First-principles data

Compound & Space group & Functional & VRH shear modulus G [GPa] & Young's modulus E in the Hill approximation [GPa] & Elastic stiffness coefficient c$_{11}$ [GPa] & Elastic stiffness coefficient c$_{12}$ [GPa] & Elastic stiffness coefficient c$_{13}$ [GPa] & Elastic stiffness coefficient c$_{33}$ [GPa] \\
\hline
Al1 O6 Sc1 Y2 & No. 187 & SevenNet-0 (machine-learned potential) & 66.00 & 174.0 & 230.8 & 126.0 & 121.7 & 234.7 \\